Simulation summary

At the Boltzmann equation in r²SCAN+rVV10 level, tetragonal Cu2MgSnTe4 in I-42m shows a ratio of largest to smallest principal lattice thermal conductivity at 300 K from the phonon Boltzmann equation at the r²SCAN level of 1.27, a minimum principal component of κ_ph(300 K) from the BTE at the r²SCAN level of 5.08 W/m-K, a mode-averaged phonon linewidth normalized by frequency at 300 K in r2SCAN with van der Waals corrections of 1.5 % and an average lattice thermal conductivity at 300 K from the Boltzmann transport equation with r2SCAN of 6.00 W/m-K.
At the r2SCAN meta-GGA level, rhombohedral AlSiP in R3m shows a lattice contribution to the thermal conductivity at 300 K, maximized over direction (Boltzmann equation, r2SCAN functional) of 90.15 W/m-K.
At the r2SCAN meta-GGA level, rhombohedral Bi10Te3 in R-3m shows a mean absorption cross section per unit volume of a small sphere in water at wavelengths from 400 to 700 nm of 7.2 μm² per μm³.
According to HSE06 hybrid DFT, Ga4GeSb2Te in I-42m has an n-type Fermi surface complexity factor N_v*K* from HSE06 of 2.6, a minimum eigenvalue of the electron effective mass tensor at the HSE06 level of 0.14 m0, a maximum eigenvalue of the electron effective mass tensor at the HSE06 level of 0.15 m0, a smallest HSE06 direct gap between the first and second conduction bands near the band edge of 0.43 eV, an assured N_v*K* for electrons (HSE06) of 0.9 and an assured HSE06 electron DOS effective mass of 0.06 m0.
At the r2SCAN meta-GGA level, cubic TiMoTc2 in Fm-3m shows a calculated bandgap of 0.0 eV.
At the the bands' velocities (r²SCAN, with PBEsol's spin-orbit correction) level, Nb3W in Fm-3m shows a bare plasma frequency from the r2SCAN functional, after any correction for spin-orbit effects of 8.40 eV.
At the r2SCAN meta-GGA level, monoclinic KInCr2O8 in C2/m shows a cell volume per atom of 16 Å3/atom.
According to linear response in r²SCAN, tetragonal La2MgIn8 in P4/mmm has an electron-phonon interaction constant λ of 0.607.